Simulation summary

Formula & Symmetry & Case & Theory & Remark & Result \\
\hline
gaseous [Ga(NEtMe)3]2 & - & - & PBE0-D3(BJ) & - & shortest centre–ligand Ga–N bond length 1.850 Å; longest Ga–N distance from central atom to ligand 2.045 Å; q$_{IAO}$ of the central Ga 0.88 e; QTAIM atomic charge q(Ga) at the central atom 1.71 e; distance between the two central atoms 2.888 Å \\
Si & Fd-3m & cleavage through a sheet of Be on Si sites in the (111) plane, 1.95 Be per nm² or 1 per 4 primitive cells of the plane, neutral cell, cut between atomic planes 2.36 Å apart & r2SCAN & - & tensile stress across the cleavage plane when rigidly opened by 2.2 Å 2.40 GPa \\
tetragonal (P42/nmc) HfO2 with Sr on 6.25% of the cation sites and compensating vacancies on 3.12% of the O sites & - & clamped to the polar phase's (111) plane at +2% biaxial strain, in its own lowest orientation, one quasi-random Hf30Sr2O62 cell & r2SCAN+rVV10 & the tetragonal cell is distorted, and is tetragonal only on average & Bader charge of Sr (average) 1.60 e; Bader charge of Hf (average) 2.73 e; Bader charge of O (average) -1.37 e \\
aqueous cleavage of the Ge-O bond of Ge(GeH3)3-OH (a cluster model of germanium) by F⁻ & - & 1 M etchant, 3 more waters treated explicitly, associative channel & PBE0-D3(BJ)/SMD//B3LYP-D4 & this method missed its lab check; the change with temperature is unreliable & lg(k/s⁻¹) per bond from Eyring theory at 80 °C and c(etchant) = 1 mol/L 0.0 \\
loss of one H atom from adsorbed (CH$_3$)$_3$CNH$_2$ to the N/Ti-terminated TiN(100) surface, leaving CH$_3$C(CH$_2$)(CH$_3$)NH$_2$* and H* & - & - & harmonic transition-state theory on r2SCAN+rVV10//rev-vdW-DF2 & the same calculation in rev-vdW-DF2 missed its lab check on barriers & log10 k$_f$(200 °C) in s⁻¹ -1.1; log10 k$_f$(300 °C) in s⁻¹ 1.2; log10 k$_f$(400 °C) in s⁻¹ 2.8; log10 of the reverse rate coefficient in s⁻¹ per surface site at 300 °C, for unit coverages of the reacting species 6.3; reactive sticking coefficient at 300 °C (log10) -6.0 \\
clean NiSi(010) surface (indexed in Pnma with b as the shortest axis) & - & F atom (in F5W; bonded to W; F-W 1.89 Å) of reacted WF6 (split into F5W (on Si) and F (on Si)), surface concentration Γ = 0.89 nm⁻² & r2SCAN on r2SCAN+rVV10 geometries & the thin slab distorts; the surface is metastable, as it has a lower form; other products may be lower & ground-state partial charge on F from Bader analysis -0.66 e; final-state partial charge on F from Bader analysis, including the charge of the core hole -0.02 e; extra electrons in the adsorbate's Bader volumes with the core hole relative to the ground state (overestimate of charge transfer) 0.68 \\
α-quartz silicon(IV) oxide & - & substitutional mercury impurity at the silicon site (Hg$_{Si}$), spin-polarized, total moment 1 μB at charge state +1 and 0 μB at charge state 0 & HSE06 & it has rearranged away from the named sites; the same atoms are lower as another defect; such barriers missed their lab check, and real ones can be far lower & hole capture barrier E$_b$ (classical, CCD, initial charge state q = 0) 0.01 eV; Marcus-theory energy barrier to hole capture, initial charge 0 0.01 eV \\
hydroxylated m-ZrO$_2$(-111) (4.5 bridging OH/nm²) after adsorption of 1.5 HCl/nm² & - & removal of one surface atom as H2O(g), 1.33 nm² surface cell & r2SCAN+rVV10 & not checked against measurements; a rebuilt layer, which a real surface needn't reach; an upper bound & E$_{removal}$ (easiest site found, any ligands from the surface) 1.18 eV \\
hydroxylated wurtzite ZnO(0001), with 5.6 bridging OH per nm², after replacing 3.7 OH per nm² by F & - & 1.08 nm² cell & rev-vdW-DF2//r2SCAN+rVV10 & the polar slab has an unscreened field & ΔE$_{vac}$ vs. the unmodified surface (referenced to the potential deep in the slab) 1.66 eV \\
NbF$_3$(NCO)⁺ formation from gas-phase NbF$_4$(NCO) (e⁻ + NbF$_4$(NCO) → NbF$_3$(NCO)⁺ + F + 2e⁻) & - & - & ωB97M-V//ωB97X-D3(BJ) & not checked against measurements & thermodynamic threshold (T = 0 K) 12.91 eV \\
amorphous InGaZnO$_4$ surface at a coverage of 6.9 OH per nm² & - & F atom (bonded to B; one of 2 alike) of intact adsorbed BF3, surface concentration Γ = 0.86 nm⁻² & r2SCAN+rVV10 & one small patch, and a learned potential made the glass; the surface is metastable, as it has a lower form; partly dissociated, with a bond stretched by over 18%; a bond of the surface opens & F–B bond length 1.37 Å; height z (z = 0 at the top heavy atom of the adsorbate-free surface) 1.5 Å \\
zirconium(III) nitride (ZrN) & Fm-3m, #225 & C trapped at a vacancy of N, C in 6-fold Zr coordination & r2SCAN & - & C vibrational energy ħω (lowest of three modes, frozen host lattice) 73 meV; second-lowest of the three local vibrational mode energies of C (host atoms fixed) 73 meV; highest of the three localised-mode energies of carbon (frozen host) 73 meV \\
NiAl & Pm-3m & free-standing 0.72 nm thick (100) film, 5 atomic layers, both faces Al-terminated, with 6.1 N atoms/nm² adsorbed in an ordered layer on the top face & RPBE on rescaled r2SCAN geometries & this method missed its lab check on elements' work functions & WF (avg. of top and bottom faces) 4.04 eV \\
reaction RuO(cymene)* → Ru(cymene)* + O* on Ru(0001) & - & cymene: p-cymene & harmonic transition-state theory on optB88-vdW//rev-vdW-DF2 & the same calculation in rev-vdW-DF2 missed its lab check on barriers & log10 k$_f$(200 °C) in s⁻¹ 11.6; log10 k$_f$(300 °C) in s⁻¹ 11.8; log10 k$_f$(400 °C) in s⁻¹ 12.0; log10 of the reverse rate coefficient in s⁻¹ per surface site at 300 °C, for unit coverages of the reacting species 6.6 \\
sp²-hybridized amorphous BN & - & reaction B-N + NH3 → B-NH2 + H-N of one molecule with one B-N bond, bond selected as typical, B–N distance 1.46 Å, first shell of 3 N for the attacked B and 3 B for the leaving N, B–N–B angles involving the bond 106°, 128° & r2SCAN on r2SCAN+rVV10 geometries & the same calculation in r2SCAN+rVV10 missed its lab check on reaction energies; the glass is a bond-switching model; other bonds change too & energy of reaction from the separated gas molecule and glass, negative when energetically favored 0.48 eV \\
reaction producing Ga(OH)$_2$(NH$_2$)(H$_2$O) plus Ga(OH)$_3$(H$_2$O) from Ga(OH)$_2$(NHGa(OH)$_2$(H$_2$O))(H$_2$O) and H$_2$O in aqueous medium & - & un-ionized molecules at 1 M in pure water, without explicit solvation & LC-ωPBE-D3(BJ)/SMD//B3LYP-D4 & checked against only a few measurements & Gibbs free energy of reaction at 25 °C -10.7 kJ mol⁻¹ \\